Computed values

Compound & Symmetry & System & Theory & Remark & Result \\
\hline
diamond cubic Si & - & complex of a substitutional C atom and a vacancy, net magnetization 0 μB (q = 0), 1 μB (q = -1) & HISS & the spin is unsure; may be a broken-symmetry spin state; such values missed their lab check & emission width at 0 K (electron capture at charge 0) 0.18 eV; emission width at 0 K (hole capture at charge -1) 0.18 eV \\
beta-Si3N4 & P63/m & Ir on Si's site, net spin 1 μB at charge 0 and 2 μB at charge -1 & HSE06 hybrid DFT & the spin is unsure; such values missed their lab check & emission width at 0 K (electron capture at charge 0) 0.54 eV; emission width at 0 K (hole capture at charge -1) 0.54 eV \\
monoclinic HfO2 & P21/c & interstitial Ru, net spin 2 μB at charge +2 and 1 μB at charge +1 & r2SCAN meta-GGA & the spin is unsure; such values missed their lab check & emission width at 0 K (electron capture at charge +2) 0.49 eV \\
4H-SiC & P6$_3$mc, No. 186 & W interstitial, net magnetization 0 μB (q = +4), 1 μB (q = +3) & HSE06 hybrid DFT & an unsure charge correction; such values missed their lab check & emission width at 0 K (electron capture at charge +4) 0.37 eV \\